{"compound": "Zr5Pt3", "space_group": "P63/mcm, #193", "method": "DFT-r2SCAN", "mean atoms-in-molecules (AIM) charge on Zr [e]": 1.41, "mean atoms-in-molecules (AIM) charge on Pt [e]": -2.36}
{"compound": "MnTe", "space_group": "Pnma, #62", "method": "r²SCAN+rVV10", "mean atoms-in-molecules (AIM) charge on Mn [e]": 0.93, "mean atoms-in-molecules (AIM) charge on Te [e]": -0.93}
{"compound": "LaRh5As2", "space_group": "Immm, #71", "method": "DFT-r2SCAN", "mean atoms-in-molecules (AIM) charge on La [e]": 1.62, "mean atoms-in-molecules (AIM) charge on Rh [e]": -0.31, "mean atoms-in-molecules (AIM) charge on As [e]": -0.04}
{"compound": "TlMn2SnO6", "space_group": "P1, #1", "method": "r²SCAN+U", "mean atoms-in-molecules (AIM) charge on Tl [e]": 1.60, "mean atoms-in-molecules (AIM) charge on Mn [e]": 1.69, "mean atoms-in-molecules (AIM) charge on Sn [e]": 2.52, "mean atoms-in-molecules (AIM) charge on O [e]": -1.25}
{"compound": "Hg2RhF8", "space_group": "P-1, #2", "method": "DFT-r2SCAN", "mean atoms-in-molecules (AIM) charge on Hg [e]": 1.41, "mean atoms-in-molecules (AIM) charge on Rh [e]": 2.04, "mean atoms-in-molecules (AIM) charge on F [e]": -0.61}
{"compound": "SrCe2Se4", "space_group": "I-42d, #122", "method": "r²SCAN+rVV10", "mean atoms-in-molecules (AIM) charge on Sr [e]": 1.49, "mean atoms-in-molecules (AIM) charge on Ce [e]": 1.80, "mean atoms-in-molecules (AIM) charge on Se [e]": -1.27}
{"compound": "rhombohedral ScF3", "space_group": "R-3c, #167", "method": "DFT-r2SCAN", "mean atoms-in-molecules (AIM) charge on Sc [e]": 2.29, "mean atoms-in-molecules (AIM) charge on F [e]": -0.76}
{"compound": "ErFeO3 orthoferrite", "method": "r²SCAN+U", "mean atoms-in-molecules (AIM) charge on Er [e]": 2.20, "mean atoms-in-molecules (AIM) charge on Fe [e]": 1.89, "mean atoms-in-molecules (AIM) charge on O [e]": -1.36}
{"compound": "YCrSnO6", "space_group": "Cc", "method": "r²SCAN+U", "mean atoms-in-molecules (AIM) charge on Y [e]": 2.33, "mean atoms-in-molecules (AIM) charge on Cr [e]": 2.22, "mean atoms-in-molecules (AIM) charge on Sn [e]": 2.57, "mean atoms-in-molecules (AIM) charge on O [e]": -1.19}
{"compound": "SrTiNi2", "space_group": "P4/mmm, #123", "method": "DFT-r2SCAN", "mean atoms-in-molecules (AIM) charge on Sr [e]": 1.13, "mean atoms-in-molecules (AIM) charge on Ti [e]": 1.34, "mean atoms-in-molecules (AIM) charge on Ni [e]": -1.23}
{"compound": "MgRh3Zn4", "space_group": "P4/mmm, #123", "method": "DFT-r2SCAN", "mean atoms-in-molecules (AIM) charge on Mg [e]": 1.60, "mean atoms-in-molecules (AIM) charge on Rh [e]": -0.74, "mean atoms-in-molecules (AIM) charge on Zn [e]": 0.16}
{"compound": "RbTl2CdBr5", "space_group": "I4/mcm", "method": "r²SCAN+rVV10", "mean atoms-in-molecules (AIM) charge on Rb [e]": 0.86, "mean atoms-in-molecules (AIM) charge on Tl [e]": 0.69, "mean atoms-in-molecules (AIM) charge on Cd [e]": 1.00, "mean atoms-in-molecules (AIM) charge on Br [e]": -0.65}
{"compound": "Ba2CrAmO6", "space_group": "Fm-3m", "method": "r²SCAN+U", "mean atoms-in-molecules (AIM) charge on Ba [e]": 1.58, "mean atoms-in-molecules (AIM) charge on Cr [e]": 1.88, "mean atoms-in-molecules (AIM) charge on Am [e]": 2.39, "mean atoms-in-molecules (AIM) charge on O [e]": -1.24}
{"compound": "Sc2Pt5Zn", "space_group": "Pbam, #55", "method": "DFT-r2SCAN", "mean atoms-in-molecules (AIM) charge on Sc [e]": 1.71, "mean atoms-in-molecules (AIM) charge on Pt [e]": -0.77, "mean atoms-in-molecules (AIM) charge on Zn [e]": 0.45}
{"compound": "Pt3Ag7", "space_group": "C2/m, #12", "method": "DFT-r2SCAN", "mean atoms-in-molecules (AIM) charge on Pt [e]": -0.40, "mean atoms-in-molecules (AIM) charge on Ag [e]": 0.17}
{"compound": "NaLi3Zr2S6", "space_group": "C2/m, #12", "method": "DFT-r2SCAN", "mean atoms-in-molecules (AIM) charge on Na [e]": 0.85, "mean atoms-in-molecules (AIM) charge on Li [e]": 0.91, "mean atoms-in-molecules (AIM) charge on Zr [e]": 2.19, "mean atoms-in-molecules (AIM) charge on S [e]": -1.33}
{"compound": "Li6Ge2O7", "space_group": "P21/c, #14", "method": "DFT-r2SCAN", "mean atoms-in-molecules (AIM) charge on Li [e]": 0.89, "mean atoms-in-molecules (AIM) charge on Ge [e]": 2.41, "mean atoms-in-molecules (AIM) charge on O [e]": -1.45}
{"compound": "anti-ThCr2Si2-type Er2BiO2", "space_group": "I4/mmm, #139", "method": "DFT-r2SCAN", "mean atoms-in-molecules (AIM) charge on Er [e]": 2.03, "mean atoms-in-molecules (AIM) charge on Bi [e]": -1.23, "mean atoms-in-molecules (AIM) charge on O [e]": -1.41}
{"compound": "ordered Mg0.5Zn0.5O", "space_group": "Pna21, #33", "method": "DFT-r2SCAN", "mean atoms-in-molecules (AIM) charge on Mg [e]": 1.73, "mean atoms-in-molecules (AIM) charge on Zn [e]": 1.26, "mean atoms-in-molecules (AIM) charge on O [e]": -1.50}
{"compound": "Ba3Bi2Sb4", "space_group": "C2/m", "method": "r²SCAN+rVV10", "mean atoms-in-molecules (AIM) charge on Ba [e]": 1.30, "mean atoms-in-molecules (AIM) charge on Bi [e]": -0.54, "mean atoms-in-molecules (AIM) charge on Sb [e]": -0.71}
{"compound": "TiNiRuGa", "space_group": "F-43m, #216", "method": "DFT-r2SCAN", "mean atoms-in-molecules (AIM) charge on Ti [e]": 1.42, "mean atoms-in-molecules (AIM) charge on Ni [e]": -0.49, "mean atoms-in-molecules (AIM) charge on Ru [e]": -1.13, "mean atoms-in-molecules (AIM) charge on Ga [e]": 0.19}
{"compound": "Ag3ZrBr8", "space_group": "R-3m", "method": "r²SCAN+rVV10", "mean atoms-in-molecules (AIM) charge on Ag [e]": 0.58, "mean atoms-in-molecules (AIM) charge on Zr [e]": 2.27, "mean atoms-in-molecules (AIM) charge on Br [e]": -0.50}
{"compound": "Sc2Fe3Ru", "space_group": "P63/mmc, #194", "method": "DFT-r2SCAN", "mean atoms-in-molecules (AIM) charge on Sc [e]": 1.48, "mean atoms-in-molecules (AIM) charge on Fe [e]": -0.48, "mean atoms-in-molecules (AIM) charge on Ru [e]": -1.52}
{"compound": "CsMgPuF6", "space_group": "Imma", "method": "r²SCAN+U", "mean atoms-in-molecules (AIM) charge on Cs [e]": 0.93, "mean atoms-in-molecules (AIM) charge on Mg [e]": 1.79, "mean atoms-in-molecules (AIM) charge on Pu [e]": 2.33, "mean atoms-in-molecules (AIM) charge on F [e]": -0.84}
{"compound": "ScCo4Zn8", "space_group": "I4/mmm, #139", "method": "DFT-r2SCAN", "mean atoms-in-molecules (AIM) charge on Sc [e]": 1.61, "mean atoms-in-molecules (AIM) charge on Co [e]": -0.31, "mean atoms-in-molecules (AIM) charge on Zn [e]": -0.05}
{"compound": "ScTe4", "space_group": "P4/mcc, #124", "method": "r²SCAN+rVV10", "mean atoms-in-molecules (AIM) charge on Sc [e]": 1.63, "mean atoms-in-molecules (AIM) charge on Te [e]": -0.41}
{"compound": "Cu6Zn3As4S12", "space_group": "R3, #146", "method": "DFT-r2SCAN", "mean atoms-in-molecules (AIM) charge on Cu [e]": 0.55, "mean atoms-in-molecules (AIM) charge on Zn [e]": 0.95, "mean atoms-in-molecules (AIM) charge on As [e]": 0.76, "mean atoms-in-molecules (AIM) charge on S [e]": -0.76}
{"compound": "Sc2CrRe3", "space_group": "R-3m", "method": "DFT-r2SCAN", "mean atoms-in-molecules (AIM) charge on Sc [e]": 1.56, "mean atoms-in-molecules (AIM) charge on Cr [e]": 0.27, "mean atoms-in-molecules (AIM) charge on Re [e]": -1.13}
{"compound": "CaYPd8B2", "space_group": "P6/mmm", "method": "DFT-r2SCAN", "mean atoms-in-molecules (AIM) charge on Ca [e]": 1.42, "mean atoms-in-molecules (AIM) charge on Y [e]": 1.85, "mean atoms-in-molecules (AIM) charge on Pd [e]": -0.45, "mean atoms-in-molecules (AIM) charge on B [e]": 0.16}
{"compound": "Zr6PdAu5", "space_group": "C2/m, #12", "method": "DFT-r2SCAN", "mean atoms-in-molecules (AIM) charge on Zr [e]": 1.47, "mean atoms-in-molecules (AIM) charge on Pd [e]": -1.28, "mean atoms-in-molecules (AIM) charge on Au [e]": -1.51}
{"compound": "zinc-blende HgS", "method": "r²SCAN+rVV10", "mean atoms-in-molecules (AIM) charge on Hg [e]": 0.59, "mean atoms-in-molecules (AIM) charge on S [e]": -0.59}
{"compound": "Ag8BSe6", "space_group": "Pmn21, #31", "method": "DFT-r2SCAN", "mean atoms-in-molecules (AIM) charge on Ag [e]": 0.31, "mean atoms-in-molecules (AIM) charge on B [e]": 0.83, "mean atoms-in-molecules (AIM) charge on Se [e]": -0.55}